Computed values

Compound	Space group	System	Method	Remark	Result
gaseous MoS⁻	-	anion of: molybdenum monosulfide	ωB97M-V//ωB97X-D3(BJ)	-	spin multiplicity of the lowest electronic state 6
interstitial H in amorphous In-Ga-Zn-O with an In:Ga:Zn atomic ratio of 2:1:1	-	N = 171 atoms, sample 7, EF − E_CBM = 0, with respect to ½H₂	HISS	a learned potential made the glass; the activation energy is too high, to judge by measurements	sum of the lowest formation energy and the long-range migration barrier, charge +1 0.54 eV
nitrogen incorporated in place of oxygen in the amorphous InGaZnO₄ network	-	site mean	DD-PBE0	a learned potential made the glass; not checked against measurements, and a related check on crystals missed; a single hole may be bound too weakly	donor ionization energy (1+/0) 1.44 eV; charge-state transition level (0/1-) under the CBM 1.22 eV; charge-state transition level (1+/0) referenced to the VBM 1.99 eV; acceptor ionization energy (0/1-) 2.22 eV
the gas-phase dissociative electron attachment e⁻ + GeClBr3 → GeClBr2⁻ + Br	-	-	ωB97M-V//ωB97X-D3(BJ)	not checked against measurements	0 K thermochemical threshold energy -0.86 eV
an isolated pair of neutral N and Cd atoms	-	lowest electronic state found, the interaction energy over the bare nuclei's repulsion	scalar-relativistic r2SCAN	not checked against measurements	Coulomb screening function at an internuclear distance of 1 Å 0.0106; Coulomb screening function at an internuclear distance of 1.1 Å 0.00738; Coulomb screening function at an internuclear distance of 1.2 Å 0.00510; Coulomb screening function at an internuclear distance of 1.3 Å 0.00346; Coulomb screening function at an internuclear distance of 1.4 Å 0.00229; Coulomb screening function at an internuclear distance of 1.5 Å 0.00148
amorphous SiO2 with 4.1 OH per nm²	-	etch step (*O)2SiF2 + CHF3(g) → (*O)SiF3 + *OCHF2 (CHF3 breaking the Si-O back bond; once the site has reacted with 1 HF), at the Si that starts bonded to F at 1.57, F at 1.58, O at 1.60 and O at 1.61 Å, whose 1.61 Å bond breaks, 1.45 nm² cell	RPBE//r2SCAN+rVV10	r2SCAN+rVV10 missed its lab check on barriers; one patch of a glass that a learned potential made; one site of one small amorphous model; the saddle may be that of another motion; the surface is metastable, as it has a lower form	forward barrier from the adsorbed state 2.67 eV; transition-state energy relative to the separated reactants 2.81 eV; Ea (reverse) 2.71 eV; overall energy barrier (largest rise from any state to a later one) 2.81 eV
gas-phase reaction WOCl4 + HF → WOFCl3 + HCl	-	-	transition-state theory on PBE0-D3(BJ)	not checked against measurements; the barrier from the reactants' complex may be much higher	log10 of the pseudo-first-order rate constant in s⁻¹ at 100 Pa of co-reactant and 200 °C -0.2; log10 of the pseudo-first-order rate constant in s⁻¹ at 100 Pa of co-reactant and 300 °C 0.4; log10 of the pseudo-first-order rate constant in s⁻¹ at 100 Pa of co-reactant and 400 °C 0.7
(001)-oriented ferroelectric BaTiO₃ film (P4mm) sandwiched between short-circuited TiC(001) electrodes	-	17 cation planes thick, ending in BaO, rock-salt TiC strained to fit the film, abrupt single-domain model, planes counted from the interface that the polarization points away from	r2SCAN+rVV10	not checked against measurements; the electrode is strained by up to 8.2%	average cation Bader charge in cation layer 7 1.56 e; average cation Bader charge in cation layer 8 2.28 e; average cation Bader charge in cation layer 9 1.56 e; average cation Bader charge in cation layer 10 2.28 e; average cation Bader charge in cation layer 11 1.56 e; average cation Bader charge in cation layer 12 2.29 e
the gas-phase reaction Al(N(CH3)2)2(iPr-amd) → Al(CH3CH(CH3)NC(CH2)NCH(CH3)CH3)(N(CH3)2) + HN(CH3)2	-	iPr-amd: N,N'-diisopropylacetamidinate	optB88-vdW//PBE0-D3(BJ)	not checked against measurements	reaction enthalpy ΔrH at T = 298 K 230.0 kJ/mol
wurtzite GaN with Sc on 50% of the cation sites	-	(0001) film at -2% biaxial strain, one quasi-random Ga24Sc24N48 cell	r2SCAN+rVV10	this method missed its lab check	in-plane optical dielectric constant (perpendicular to c) 5.82; high-frequency dielectric constant parallel to the c axis 6.04
GaP (gallium monophosphide)	-	H interstitial next to Cd on the Ga site (Hᵢ–Cd_Ga), trigonal C_3v center, charge q = 0	RPBE at r2SCAN's lattice	-	H–P bond length at the defect (64-site supercell, single k-point) 1.406 angstrom
baddeleyite-type hafnium(IV) oxide	-	B interstitial (Bᵢ), charge -2, spin 1/2, about C1 symmetry, nucleus: O with 3 Hf at 2.02 to 2.13 Å, 2.68 Å from the atom with the most spin	PBEsol on HSE06 geometries	this charge is never the stable one	Fermi contact hyperfine coupling a_iso of ¹⁷O -10.7 MHz; ¹⁷O axial hyperfine parameter b with A∥ = a + 2b -4.38 MHz; ¹⁷O CQ 0.67 MHz; net unpaired spin inside the atomic Voronoi polyhedron 0.033 electrons
gas-phase reaction Ru(cod)(CO)3 → Ru(cod)(CO)2 + CO	-	cod: 1,5-cyclooctadiene	a collision-limit estimate on ωB97M-V//PBE0-D3(BJ)	not checked against measurements	upper limit of log10 k∞ (k∞ in s⁻¹) at 200 °C 3.0; upper limit of log10 k∞ (k∞ in s⁻¹) at 300 °C 5.6; upper limit of log10 k∞ (k∞ in s⁻¹) at 400 °C 7.4
Hf₀.₅Zr₀.₅O₂, tetragonal, S.G. P42/nmc, 6.25% of cation sites occupied by Si	-	polar-phase (111) in-plane lattice, ε∥ = -3%, this phase in its lowest-energy epitaxial orientation, single quasirandom Hf₁₅Zr₁₅Si₂O₆₄ supercell	r2SCAN+rVV10	the tetragonal cell is distorted, and is tetragonal only on average	calculated density 7.986 g/cc; effective frequency of the polar phonons 297 1/cm
dysprosium-doped ZrO₂, monoclinic P21/c polymorph, 18.8% cation-site substitution, 4.69% of O sites vacant as compensation	-	unstressed, disorder represented by a single Zr₂₆Dy₆O₆₁ quasirandom cell	HSE06	not checked against measurements	shortest pseudocubic lattice parameter 5.220 angstrom; median of the three pseudocubic lattice parameters 5.233 angstrom; longest cell edge in the pseudocubic setting 5.359 angstrom
monoclinic HfO₂, space group P21/c, with Ce substituted on 6.25% of the cation sublattice	-	unstressed, disorder represented by a single Hf₃₀Ce₂O₆₄ quasirandom cell	r2SCAN+rVV10	-	angle between the a and c axes of the monoclinic cell (β) 99.1 deg; V/N_cation 34.80 Å^3
amorphous In-Ga-Zn-O (In:Ga:Zn = 4:2:3)	-	Ga atom (bonded to 5 O; 3.87 Å from the defect) at an O vacancy holding two H (charge 0; as two H on metals; the missing O was bonded to 3 In and 1 Zn; nearest metals Zn at 2.1 Å, In at 2.2 Å, In at 2.3 Å, In at 2.5 Å and Zn at 3.1 Å)	r²SCAN	not checked against measurements; a learned potential made the glass; with the core hole its sign may differ	Ga 1s BE shift (initial state only) vs. mean Ga BE of the defect-free film -0.04 eV; change in the atom's initial-state Ga 1s binding energy on introducing the defect 0.15 eV
gas-phase dissociation GeMe3(NSi2H6)⁺ → GeMe3 + NSi2H6⁺ (rearranged)	-	-	ωB97M-V//ωB97X-D3(BJ)	not checked against measurements	dissociation energy (T = 0 K) 1.46 eV
free pair of neutral rhodium and antimony atoms	-	lowest-energy state found, zero impact parameter, as a function of c.m. collision energy	scalar-relativistic MP2	not checked against measurements	closest-approach distance at 30 eV 1.465 angstrom; closest-approach distance at 100 eV 1.216 angstrom
vapor-phase ligand metathesis of HfF₄ with BH₃ giving HfHF₃ and BH₂F	-	-	collision-limit rate theory on ωB97M-V//ωB97X-D3(BJ)	not checked against measurements; no saddle was found, and the real rate may be far lower	upper bound on log₁₀(k∞/k_coll) at 100 °C -7.6; upper bound on log₁₀(k∞/k_coll) at 200 °C -5.8; upper bound on log₁₀(k∞/k_coll) at 300 °C -4.6; upper bound on log₁₀(k∞/k_coll) at 400 °C -3.8
CHCHCHCHCH adsorbed on Mo(110)	-	-	RPBE//rev-vdW-DF2	the same calculation in rev-vdW-DF2 missed its lab check	formation energy (reference species: CH₄(g), H₂(g)) 4.87 eV
gas-phase reaction SiH3Ph → SiH2 + C6H6	-	-	PBE0-D3(BJ)	not checked against measurements	reaction enthalpy ΔHr at T = 298 K 236.0 kJ/mol; reaction entropy at a temperature of 298 K and a pressure of 1 bar 140 J/(mol K)
amorphous-phase Al₂O₃	-	reaction Al-O + HCl → Al-Cl + H-O of one molecule with one Al-O bond, in the reaction product formed at one typical 1.83 Å bond, where the attacked Al had 5 O ligands and the departing O bound 3 Al at 98° and 107° to that bond	r2SCAN+rVV10	a learned potential made the glass; other bonds change too; the molecule falls apart with no barrier; the attacked bond doesn't fully break	Al(attacked)–O(leaving) distance 1.98 angstrom; separation between the Al under attack and the incoming molecule's Cl 2.48 angstrom; distance between the Cl of the molecule and the transferred H 3.81 angstrom; O(leaving)–H(transferred) distance 0.97 angstrom
Si (elemental silicon)	-	N interstitial (Nᵢ), lowest formation energy configuration for each q	DD-r2SCAN	-	acceptor ionization energy (0/1-) 0.81 eV; pressure coefficient of the (0/-1) transition level relative to the valence band maximum 36 meV/GPa; pressure coefficient of the energy separation from the (0/-1) level up to the CBM -53 meV/GPa
formation of WO₂(SiClF₂)Cl from WO₂Cl₂ and SiF₂ via gas-phase insertion	-	-	ωB97X-D3(BJ)	a species has a lower, rearranged form	W···Cl distance for the cleaved bond in the product 3.71 angstrom; W–Cl Mayer bond order in the product (broken bond) 0.05; length of the newly formed W–Si bond in the product 2.55 angstrom; Mayer bond order of the new W-Si bond in the product 0.90; length of the newly formed Si–Cl bond in the product 2.03 angstrom; Mayer bond order of the new Si-Cl bond in the product 1.22
gaseous CFBrI	-	name: bromofluoroiodomethyl radical	ωB97M-V//ωB97X-D3(BJ)	-	C 2p AO contribution to the ionized MO (vertical ionization) 44 %; I 5p AO contribution to the ionized MO (vertical ionization) 20 %; Br 4p AO contribution to the ionized MO (vertical ionization) 17 %; F 2p AO contribution to the ionized MO (vertical ionization) 8 %; C 2s AO contribution to the ionized MO (vertical ionization) 7 %; root-mean-square orbital radius r_rms of the electron removed by vertical ionization 1.8 angstrom
L12 PdCu₃	Pm3̄m	(111)-oriented single crystal, current in the (111) plane at 90° to [101̄], completely diffuse boundary scattering at the surfaces	r2SCAN + a Boltzmann size-effect model	not checked against measurements; its bulk resistivity comes from a calculation that missed its lab check	resistivity of a 5 nm wide square wire at 295 K 19.9 μΩ cm; resistivity of a 10 nm wide square wire at 295 K 11.4 μΩ cm; resistivity of a 20 nm wide square wire at 295 K 7.02 μΩ cm
gaseous Ir(iPr-amd)(CO)2	-	name: dicarbonyl(N,N'-diisopropylacetamidinato)iridium	r2SCAN-D4//ωB97X-D3(BJ)	not checked against measurements	first vertical ionization energy 7.21 eV; first adiabatic ionization energy 7.01 eV; adiabatic electron affinity Eea 0.37 eV; anion VDE 1.05 eV
bond cleavage in isolated Re(OH)₃⁻ giving Re(OH)₂⁻ + OH	-	-	ωB97M-V//ωB97X-D3(BJ)	not checked against measurements	dissociation energy (T = 0 K) 3.69 eV
the reaction CHCHCCHCHC* → CHCCHCHC* + CH* on Co(0001)	-	-	r2SCAN+rVV10//rev-vdW-DF2	not checked against measurements; its magnetic state may differ from rev-vdW-DF2's	reaction energy with each species adsorbed separately 0.06 eV
near-interface regular Ga–O bond, a-Al₂O₃ on a-In₃GaZn₂O₈	-	0.4 Å into the amorphous Al2O3 from interface 1, total charge 0, reaction: Ga-O + H2 → Ga-H + H-O	r2SCAN + harmonic transition-state theory	one path at one site in one model; only H's modes are counted; no tunnelling; not checked against measurements	H/D KIE for the forward step at 125 °C 2.3; H/D KIE for the forward step at 400 °C 2.1; ratio of reverse rate constants for H and D, kr(H)/kr(D), at 125 °C 3.1; ratio of reverse rate constants for H and D, kr(H)/kr(D), at 400 °C 2.1
amorphous In-Ga-Zn-O (In:Ga:Zn = 1:3:6)	-	O atom (neighbours Ga at 1.85 Å (which has 4 O), Ga at 1.85 Å (4 O), Zn at 2.02 Å (3 O); 3.46 Å from the defect) at an O vacancy (charge 0; the missing O was bonded to 1 Ga and 2 Zn; nearest metals Ga at 1.5 Å, Zn at 1.6 Å, Zn at 2.6 Å, Ga at 2.9 Å and Zn at 3.7 Å), 1 eV broadening applied, energy calibrant: measured ZnO peak	LAK with a full core hole on r2SCAN geometries	not checked against measurements; a learned potential made the glass; includes a lasting rearrangement of the glass	X-ray absorption cross-section σ at O K-edge peak 1 of 3 0.87 Mb; absolute height of the 2nd of 3 peaks in the oxygen K-edge absorption spectrum 1.09 Mb; O K-edge XANES intensity at the top of peak 3 of 3 (as a cross section) 0.37 Mb